{"formula": "TaC", "sg": "Fm-3m", "case": "Br migration by the interstitial mechanism, at rest Br takes a site of C and pushes that atom out, under 1 bar each of HBr and H2, as if the solution stayed dilute and no compound formed", "xc": "RPBE + harmonic transition-state theory on rescaled r²SCAN geometries and vibrations", "remark": "not checked against measurements; the small cell strains the interstitial, raising its energy; the small cell strains the saddle, raising its energy; a lower path may have been missed", "log10 of the permeability in atoms/(m s) (100 °C)": -191.5, "log10 of the permeability in atoms/(m s) (400 °C)": -98.7, "log10 of the permeability in atoms/(m s) (800 °C)": -55.6}
{"formula": "a single Na adatom on Ru(0001)", "xc": "RPBE", "remark": "the same calculation in r2SCAN+rVV10 missed its lab check on barriers", "hopping diffusion barrier in the easiest direction [eV]": 0.010}
{"formula": "aqueous cleavage of the Ge-O bond of Ge(GeH3)(OH)2-OGeH3 (a cluster model of germanium's native oxide) by H2O2 (keeping its O-O bond)", "case": "3 extra explicit H2O, [etchant] = 1 M, associative pathway", "xc": "ωB97M-V/C-PCM//B3LYP-D4", "remark": "this method missed its lab check; the change with temperature is unreliable", "log10 of the Eyring rate per bond in s⁻¹ (80 °C, 1 mol/L of etchant)": -0.3}
{"formula": "t-Hf0.5Zr0.5O2 (101) slab in vacuum (P42/nmc, 6 cation layers)", "case": "indexed on a 3.6 × 3.6 × 5.2 Å cell, Hf and Zr in alternate planes, bare, 1 Zn for Hf and 1 O vacancy per 45 Å² cell, dopants in the outermost cation layer", "xc": "PBEsol on r²SCAN+rVV10 geometries", "remark": "not checked against measurements; the doped film is only metastable", "solution energy (taking up wurtzite ZnO and giving off monoclinic HfO2) [eV per Zn]": 0.449, "change on doping in the vacuum-level step (face near the dopants minus far face) [eV]": -0.07}
{"formula": "hydroxylated α-cristobalite SiO2(101) (single silanols, 4.9 OH/nm²)", "case": "band of the umbrella of CH3 bonded to N (6 modes per cell) at the reacting site after the step Zn-O-H* + Hf(NMe2)4 → Zn-O-Hf(NMe2)3* + HNMe2 (earlier: ZnMe2 binds at O-H and loses Me as CH4, then H2O replaces the grafted group's Me with OH, releasing CH4), 1.6 nm² surface cell", "xc": "r²SCAN+rVV10", "remark": "not checked against measurements; the product may have lower forms", "infrared intensity (per cell, field normal to the surface) [km/mol]": 3.0}
{"formula": "clean (1-102) facet of α-phase Al2O3", "case": "ordered monolayer of the amine C18H39N (R-NH2 → RNH2*, R = octadecyl)", "xc": "r²SCAN+rVV10 on rev-vdW-DF2 geometries", "remark": "this kind of calculation missed its lab check", "packing density with the lowest energy per molecule (out of 2.74 and 4.11) [molecules/nm²]": 4.11}
{"formula": "ordered Hf0.5Zr0.5O2", "sg": "Pc, monoclinic", "case": "complex of a tantalum atom occupying a hafnium lattice site and a silicon atom occupying a hafnium lattice site, polar orthorhombic phase, Hf and Zr in alternate (001) planes, charge 0, spin 1/2, about C1 symmetry, nucleus: Ta with 7 O at 1.95 to 2.39 Å, part of the defect and with the most spin", "xc": "HSE06", "remark": "this charge is never the stable one", "net spin on the atom (in its Voronoi cell) [electrons]": 0.679, "net s spin on the atom (in its PAW sphere) [electrons]": 0.080, "net p spin on the atom (in its PAW sphere) [electrons]": 0.001, "net d spin on the atom (in its PAW sphere) [electrons]": 0.675, "net f spin on the atom (in its PAW sphere) [electrons]": 0.001}
{"formula": "a-In-Ga-O (cation ratio In:Ga = 3:1)", "case": "Ga atom (bonded to 5 O; to 6 O without the defect; 2.16 Å from the defect) at an O vacancy holding two H (charge 0; as two H on metals; the missing O was bonded to 3 In and 1 Ga; nearest metals In at 2.1 Å, Ga at 2.2 Å, In at 2.3 Å, In at 2.4 Å and In at 3.3 Å)", "xc": "LAK on r²SCAN geometries", "remark": "such values missed their lab check; a learned potential made the glass", "quadrupole coupling C_Q of ⁷¹Ga [MHz]": -16.9}
{"formula": "gas-phase dissociation VCp(OH)⁺ → V(OH) + Cp⁺", "xc": "ωB97M-V//ωB97X-D3(BJ)", "remark": "not checked against measurements; unsure, as CCSD(T) disagrees", "dissociation energy at 0 K [eV]": 5.99}
{"formula": "InAs", "sg": "F-43m", "case": "under a constant hydrostatic pressure of 8 GPa, in shear on (111) along [11-2], other stresses relaxed, stress and strain counted from the hydrostatic state", "xc": "r²SCAN", "volume change (at 21% shear strain) [%]": -1.5, "volume change (at 24.5% shear strain) [%]": -2.1, "volume change (at 26.2% shear strain) [%]": -2.4, "volume change (at 28% shear strain) [%]": -2.8, "volume change (at 31.5% shear strain) [%]": -3.6}
{"formula": "B substituting for Si at the coincidence interface of Pnma NiSi(010) with Ta-terminated WC-type TaN(0001)", "case": "one solute atom per 1.42 nm², matched at 5:19 surface cells, rotated by 7.4°, TaN strained by 3.5% and -3%", "xc": "RPBE", "remark": "the same calculation in r2SCAN missed its lab check; an idealized interface, with no sites tried inside the TaN; the conductor would break within itself first", "Rice-Wang change in the work of separation per solute atom (negative if embrittling) (solute on the TaN fracture surface) [eV]": -0.28}
{"formula": "monoclinic zirconia", "sg": "P21/c, monoclinic", "case": "platinum atom occupying a zirconium lattice site, charge +2, spin 1, about C1 symmetry, nucleus: O with 3 Zr at 2.05 to 2.20 Å, 2.76 Å from the atom with the most spin", "xc": "HSE06", "remark": "a lower, rearranged state exists", "isotropic ¹⁷O hyperfine coupling a [MHz]": -4.08, "axial ¹⁷O hyperfine coupling b (A∥ = a + 2b) [MHz]": -4.00, "net spin on the atom (in its Voronoi cell) [electrons]": 0.044, "net s spin on the atom (in its PAW sphere) [electrons]": 0.001, "net p spin on the atom (in its PAW sphere) [electrons]": 0.041}
{"formula": "a shorted capacitor of polar (Pca21) Hf0.5Zr0.5O2 (111) between Pt(111) electrodes", "case": "6 cation planes thick, ordered alloy, fcc Pt strained to fit the film, abrupt single-domain model, polarization counted from cubic fluorite, with 1/2 O added for each outermost cation at its top interface", "xc": "LDA on r²SCAN+rVV10 geometries", "remark": "not checked against measurements; an electrode reconstructed; such voltages were far off in lab checks, mostly with the wrong sign", "built-in voltage (top electron barrier minus bottom, at zero displacement field) [V]": 0.73}
{"formula": "InGaZnO4 in the amorphous state", "case": "reaction In-O + NH3 → In-NH2 + H-O of one molecule with one In-O bond, at one 2.09 Å bond picked for a low transition state, with the attacked In bonded to 5 O, and the leaving O to 1 Zn and 2 In at angles of 93° and 132° to the bond, with the molecule beside it, before it reacts", "xc": "r²SCAN+rVV10", "remark": "a learned potential made the glass; other bonds change too", "distance from the attacked In to the leaving O [Å]": 5.12, "distance from the attacked In to the molecule's N [Å]": 2.21, "distance from the molecule's N to the transferred H [Å]": 1.02, "distance from the leaving O to the transferred H [Å]": 2.94}
{"formula": "the reaction 3 Mo(N(CH3)2)4(g) + SiHCl3(g) → Mo3Si(s) + 12 CH3NCH2(g) + 5 H2(g) + 3 HCl(g)", "xc": "r²SCAN+rVV10//rev-vdW-DF2", "remark": "this method missed its lab check, putting depositions too far uphill", "electronic reaction energy [eV]": 12.16, "reaction free energy with each gas at 1 bar (200 °C) [eV]": -1.03, "reaction free energy with each gas at 1 bar (300 °C) [eV]": -3.36, "reaction free energy with each gas at 1 bar (400 °C) [eV]": -5.69}
{"formula": "amorphous Al2SiO5", "case": "reaction Si-O + HCl → Si-Cl + H-O of one molecule with one Si-O bond, at one 1.57 Å bond picked for a low transition state, with the attacked Si bonded to 4 O, and the leaving O to 1 Si and 1 Al at an angle of 134° to the bond", "xc": "r²SCAN+rVV10", "remark": "barely checked against measurements; a learned potential made the glass; other bonds change too; probably about 0.2 eV too low, to judge by coupled cluster on molecules; the search is unsure in glasses with a metal; the attacked bond doesn't fully break", "activation barrier (from the molecule's lowest state beside the bond) [eV]": 0.60}
{"formula": "the reaction CH3CH(CH3)OH* → CH3CH(CH3)O* + H* on Mo(110) precovered with 2.9 (CH3)3CN per nm²", "case": "1.75 nm² cell", "xc": "rev-vdW-DF2", "remark": "this method missed its lab check on clean surfaces' barriers; the clean surface's cell may differ in width", "energy of the transition state less that on the clean surface, both relative to the gas [eV]": 0.48}
{"formula": "entrance complex for the In(CH2)(CH3)2 + HF abstraction channel of the gas-phase F + In(CH3)3 reaction", "case": "spin multiplicity 2", "xc": "ωB97X-D3(BJ)", "C-H distance (bond that the reaction breaks) [Å]": 1.09, "C-H Mayer bond order (bond that the reaction breaks)": 0.95, "F-H distance (bond that the reaction forms) [Å]": 2.60, "F-H Mayer bond order (bond that the reaction forms)": 0.00}
{"formula": "bare TiN (100) substrate", "case": "surface N atom (bonded to 5 Ti, and to Ti of the adsorbate; 0.1 Å above the adsorbate-free surface's top heavy atom) beside intact adsorbed TiBr4, areal coverage of 0.86 per square nanometer", "xc": "r²SCAN ΔSCF on r²SCAN+rVV10 geometries", "remark": "its lab check passed, but had no case like this", "core-level N 1s binding energy (from the Fermi level, calibrated to one measured line) [eV]": 397.61, "core-level N 1s binding-energy shift (relative to the substrate's own line) [eV]": 0.39, "initial-state part of the N 1s shift (relative to the substrate's own line) [eV]": 0.36, "final-state (screening) part of the N 1s shift (relative to the substrate's own line) [eV]": 0.03}
{"formula": "the reaction CH3CH2I* → C2H5* + I* on Ir(111) precovered with 7.8 CO per nm²", "case": "1.03 nm² cell", "xc": "harmonic transition-state theory on optB88-vdW//rev-vdW-DF2", "remark": "the same calculation in rev-vdW-DF2 missed its lab check on clean surfaces' barriers; the barrier may be too high, as the path starts above the reactants' lowest state; the layer rearranges into a higher form than its reference, and a lower one may exist; any barrier to entering the layer is left out; further bonds break past the saddle", "log10 of the reaction probability per collision from the gas (300 °C, if the layer doesn't block it)": -3.9}
{"formula": "additional platinum atom in the amorphous Ta40W35Si25 matrix", "case": "relaxed from the largest voids, site-averaged", "xc": "r²SCAN", "remark": "this method missed its lab check; a learned potential made the glass; the glass settled further at some sites; single hops understate the barrier to diffusion", "barrier of the easiest single hop [eV]": 1.38, "solution energy at the easiest hop's saddle (against bulk Pt) [eV]": 1.00}
{"formula": "zircon (ZrSiO4)", "case": "silicon vacancy, total spin moment of 2 μB in the 0 charge state and 1 μB in the -1 charge state", "xc": "HSE06 + one-dimensional multiphonon theory", "remark": "the same atoms are lower as another defect; other routes probably dominate; such values missed their lab check badly, and real capture can be far faster", "direct multiphonon capture cross-section at 300 K (hole capture at charge -1) [cm²]": 4.7e-16, "direct multiphonon capture cross-section at 150 K (hole capture at charge -1) [cm²]": 5.1e-16, "direct multiphonon capture cross-section at 450 K (hole capture at charge -1) [cm²]": 6.5e-16, "direct multiphonon capture coefficient at 300 K (hole capture at charge -1) [cm³/s]": 2.8e-09, "activation energy of the capture cross-section near 300 K (hole capture at charge -1) [eV]": 0.01}
{"formula": "a Ge dangling bond (backed by three Ge) near the interface of Al2O3 on Ge(001)", "case": "0.6 Å into the Ge from interface 2, the lower (001) face of Ge against Al2O3, total charge +1, reaction: Ge-H → bare Ge + H in a nearby bond", "xc": "r²SCAN", "remark": "one path at one site in one model; a carrier stays in the bands, so the reacting atoms have another charge; not checked against measurements", "forward barrier [eV]": 1.92, "reverse barrier [eV]": 0.70, "reaction energy (final less initial state) [eV]": 1.23}
{"formula": "wurtzite zinc oxide", "sg": "P63mc, hexagonal", "case": "complex of an indium atom occupying a zinc lattice site and a silver atom occupying a zinc lattice site, charge +1, spin 1/2, about C1 symmetry, nucleus: O with 3 Zn at 1.93 to 1.99 Å and 1 Ag at 2.07 Å, 2.07 Å from the atom with the most spin", "xc": "r²SCAN on HSE06 geometries", "quadrupole coupling eQVzz/h of ¹⁷O [MHz]": -1.79, "net spin on the atom (in its Voronoi cell) [electrons]": 0.144}